DFT results

When Al replacing Si (site 4 of 4) in HfSi$_2$C$_3$ in P3m1 (25% Al doping) is calculated with SCAN (remark: doubtful: the moment doesn't fit the electron count, so bands are partly filled on this k-mesh), the total spin moment per cell is 0.536 μB and the largest on-site spin moment is 0.149 μB.